| crystal | symmetry | functional | average distance between Sn and its 5 nearest neighbours [Å] | average distance between Hf and its 5 nearest neighbours [Å] |
|---|---|---|---|---|
| KScHfSnO6 | Pm, no. 6 | DFT-PBE | 2.038 | 2.022 |